First-principles data

We ran r²SCAN on Au4Ag2Sn3 [C2/m, monoclinic] (remark: without LO-TO splitting) and found that its highest optical phonon frequency at Γ is 157 cm^-1.

We ran optB88-vdW+SOC on ScNb4Fe5 [P4/mmm] and found that its magnetic moment per atom is 0.29 μB/atom.